First-principles data

With r²SCAN+rVV10, we obtain for PtTeS on MoTe2 (remark: unreliable, as it has next to no gap) an interlayer binding energy per unit area of 17.3 meV/Å², a separation between the two sheets of 3.47 Å and an interfacial dipole shift of 0.490 eV.

Calculations on NiSi3P4(102)/cubic ZnS(110) with r²SCAN+rVV10 yield a work of separation of 1.37 J/m², a shortest nearest-neighbor distance across the interface of 2.23 Å and an interface dipole (ID) of 0.772 eV.

Calculations on K3AuO(110)/InP(110) with r²SCAN+rVV10 yield a work of separation of 0.292 J/m², a shortest nearest-neighbor distance across the interface of 3.14 Å and an interface dipole (ID) of -2.17 eV.

With r²SCAN+rVV10, we obtain for Pm-3n Cr3Si(111) on P63/mmc PtSb(10-10) a work of separation of 3.16 J/m², a shortest nearest-neighbor distance across the interface of 2.44 Å and a ΔΦ (Cr3Si relative to PtSb) of -0.482 eV.